DFT results

We ran PBE on Zr2TiO6 in P-3m1 and found that its volume is 10.6 Å³ per atom.